With r²SCAN, with a core hole, we obtain for hexagonal Ac<sub>3</sub>RhIr<sub>2</sub>Sn<sub>3</sub> (space group P-62m) (element: Ir) a site-averaged iridium 4f7/2 XPS binding energy calculated with a core hole of 59.21 eV and a span of 4f7/2 XPS binding energies over all iridium sites of 0.00 eV. With r²SCAN, with a core hole, we obtain for tetragonal LiTiIr<sub>2</sub> (space group P4/mmm) (element: Ir) a site-averaged iridium 4f7/2 XPS binding energy calculated with a core hole of 59.83 eV and a span of 4f7/2 XPS binding energies over all iridium sites of 0.00 eV.